Calculated properties

| Crystal | Space group | System | Theory | Remark | Result |
|---|---|---|---|---|---|
| monoclinic hafnia | P2_1/c | gold replacing hafnium (Au_Hf), -3 charge state, Au relaxes to an interstitial-like position next to the vacated site | HSE | - | on-site force constant of Au along the softest direction 4.5 eV/Å²; intermediate principal on-site spring constant k_mid of gold 7.4 eV/Å²; largest eigenvalue of the on-site force-constant matrix of Au 34.0 eV/Å² |
| AuAl2 | Fm-3m | W on Al's site, rich limits set by the pure elements or spontaneous vacancies, ignoring other compounds | RPBE on r2SCAN geometries | not checked against measurements | defect formation energy of dissolved W, Au-rich chemical potentials, bulk W reference 2.61 eV; defect formation energy of dissolved W, Al-rich chemical potentials, bulk W reference 3.24 eV |
| C-type yttria | - | nitrogen–silicon complex (N_O–Si_Y), charge +3, spin 1/2, on the Y site with 6 O at a mean 2.28 Å, about C1 symmetry, nucleus: O with 3 Y at 2.17 to 2.19 Å, 2.99 Å from the atom with the most spin | r2SCAN on HSE06 geometries | in a test radical the isotropic part was over 25% off the all-electron value | isotropic hyperfine parameter a for ¹⁷O -8.24 MHz; anisotropic ¹⁷O hyperfine coupling constant b (A∥ = a + 2b) -5.01 MHz |
| amorphous In-Ga-Zn oxide (In:Ga:Zn = 1:1:4) | - | In atom (bonded to 5 O; to 4 O without the defect; 3.39 Å from the defect) at an O vacancy (charge +2; the missing O was bonded to 1 In and 2 Zn; nearest metals Zn at 1.9 Å, Zn at 2.2 Å, Zn at 2.6 Å, In at 3.0 Å and In at 3.4 Å) | r²SCAN | not checked against measurements; a learned potential made the glass; without the cell's charged background, about 0.2 eV higher per unit of positive charge; with the core hole its sign may differ | initial-state In 1s core-level shift (CLS) from the mean In binding energy in the defect-free film -0.15 eV; In 1s binding energy shift without final-state effects, relative to the same atom in the absence of the defect -0.20 eV |
| corundum (aluminum oxide) | - | chlorine–nitrogen complex (Cl_O–N_O), charge +1, spin 1/2, about C1 symmetry, nucleus: O with 4 Al at 1.87 to 1.97 Å, 2.81 Å from the atom with the most spin | HSE | - | isotropic hyperfine parameter a for ¹⁷O -4.38 MHz; anisotropic ¹⁷O hyperfine coupling constant b (A∥ = a + 2b) -2.70 MHz; nuclear quadrupole coupling constant of ¹⁷O 2.43 MHz; quadrupole asymmetry parameter 0.62; ∫(ρ↑ − ρ↓) dV over the atom's Voronoi cell 0.014 electrons; local s-channel spin population (PAW-sphere projection) 0.001 electrons |
| amorphous form of Ga2O3 | - | Ga atom (neighbours O at 1.84, 1.86 and 1.87 Å; H at 1.52 Å; nearest metal Ga at 3.18 Å; 1.52 Å from the defect) at an O vacancy holding two H (charge 0; as two H on metals; the missing O was bonded to 3 Ga; nearest metals Ga at 1.9 Å, Ga at 2.2 Å, Ga at 2.6 Å, Ga at 2.7 Å and Ga at 2.9 Å) | r²SCAN | not checked against measurements; a learned potential made the glass; with the core hole its sign may differ | initial-state Ga 1s core-level shift (CLS) from the mean Ga binding energy in the defect-free film -0.46 eV; Ga 1s binding energy shift without final-state effects, relative to the same atom in the absence of the defect -0.40 eV |
| initially bare anatase TiO2(001), after adsorbing 10.9 HBr per nm² | - | removal of one surface atom as H2O(g), 1.28 nm² cell | rev-vdW-DF2//r2SCAN+rVV10 | not checked against measurements; a lower structure may exist; a rebuilt layer, which a real surface needn't reach; an upper bound; the starting surface has a lower form | removal energy at the easiest site found, with any ligands taken from the surface 0.67 eV |
| amorphous In-Ga oxide (In:Ga = 1:5) | - | O atom (neighbours Ga at 1.86 Å (which has 4 O), Ga at 1.87 Å (5 O), Ga at 2.09 Å (5 O)), defect-free, quenched sample 3 | HSE06 ΔSCF on r2SCAN geometries | not checked against measurements; a learned potential made the glass | O 1s chemical shift in binding energy, referenced to the average of all O sites in the defect-free film -0.09 eV |
| Hf at the Σ3 (111)[1-10] symmetric tilt grain boundary in bcc Mo | - | one solute atom per 0.69 nm² | RPBE | only its sign in r2SCAN was checked against measurements | solute-induced change in the work of separation per solute atom in the Rice-Wang model, lowest-energy site on either fracture surface (negative = embrittling) -0.22 eV |
| (101) surface of α-cristobalite SiO2 with 4.9 Q³ silanols/nm² | - | band of the bend of OH bonded to Hf and Zr (mixed with the Zr-O stretch of OH bonded to Hf and Zr; the 3rd highest in wavenumber of 3 such; one mode per cell) at the reacting site after the step Zr-O-H* + HfCl4 → Zr-O-HfCl3* + HCl (earlier: ZrCl4 binds at O-H and loses Cl as HCl, then H2O replaces the grafted group's Cl with OH, releasing HCl (three times)), cell area 1.6 nm² | GGA-PBEsol | such values missed their lab check in r2SCAN+rVV10; the product may have lower forms | harmonic wavenumber 458 cm^-1 |
| Fe_1 on W(100) | - | - | transition-state theory on r2SCAN+rVV10 | this method missed its lab check on barriers; the slab's magnetism may be an artefact | k_hop,2 per path, second-easiest direction (T = 25 °C) 5.7e-09 s⁻¹; k_hop,2 per path, second-easiest direction (T = 100 °C) 8.9e-05 s⁻¹; k_hop,2 per path, second-easiest direction (T = 250 °C) 5.4 s⁻¹; k_hop,2 per path, second-easiest direction (T = 400 °C) 2400 s⁻¹ |
| an N vacancy near the interface of Si3N4 on Si(111) | - | 4.5 Å into the amorphous Si3N4 from interface 1, at a site bonded to 3 Si | HISS | one site in one model; a metastable level in HSE06; the same calculation in HSE06 missed its lab check | Fermi energy relative to the Si VBM at which charge states +1 and 0 are equally stable 0.63 eV |
| Ru diffusion along the Σ11 (113)[1-10] symmetric tilt grain boundary in fcc Cu | - | - | r²SCAN | this method missed its lab check | segregation energy relative to the most stable site in bulk Cu (negative = favourable) 0.00 eV |
| Ti substituting for Si at the (101) twin boundary in MnP-type NiSi | - | 0.99 solute atoms per nm² | r2SCAN + Landauer transport | this method missed its lab check on pure metals' clean boundaries; a lower structure may exist; may not be converged | impurity-induced excess boundary resistance (resistance × area) 0.44 fΩ m²; ASR (area-specific resistance) 2.12 fΩ m²; mean reflection coefficient for electrons 56.9 %; specific Landauer conductance (per unit area) 0.2688 ×10¹⁵ S/m² |
| W(110)-electrode/monoclinic HfO2(010)/W(110)-electrode structure | - | Si on Hf's site (2.8 Å into the monoclinic HfO2(010) from the electrode's outer plane; nearest its centre are Si at 0.0 Å, O at 1.7 Å and O at 1.8 Å) in a stack | PBEsol on r2SCAN geometries | atoms' shifts narrowly missed their lab check; one small model of the interface; includes a wider rearrangement of the stack; atoms move off their sites | defect-induced Hf 4f BE shift in the initial-state approximation (one atom, 3.3 Å from the defect center) 0.07 eV; defect-induced Hf 4f BE shift in the initial-state approximation (one atom, 3.4 Å from the defect center) 0.04 eV; defect-induced O 1s XPS binding energy shift in the initial-state approximation, averaged over the 2 atoms forming the lower-valued of 2 sets located 3.5 Å from the center of the defect 0.03 eV; initial-state ΔBE(O 1s) due to the defect (single atom, higher ΔBE of 2 site types 3.5 Å from defect center) 0.09 eV; defect-induced O 1s BE shift in the initial-state approximation (one atom, 3.6 Å from the defect center) -0.02 eV; defect-induced W 4f BE shift in the initial-state approximation (one atom, 3.6 Å from the defect center) -0.09 eV |
| YPtGe2 | Immm | r2SCAN-relaxed structure, a < b < c | LAK | - | a-axis ρ₀λ figure of merit in the constant-mean-free-path approximation 19.0 ×10⁻¹⁶ Ω m²; b-axis ρ₀λ figure of merit in the constant-mean-free-path approximation 45.5 ×10⁻¹⁶ Ω m²; ρ₀λ product along c (constant mean free path approximation) 26.8 ×10⁻¹⁶ Ω m²; ρλ (constant λ, from direction-averaged σ) 26.8 ×10⁻¹⁶ Ω m² |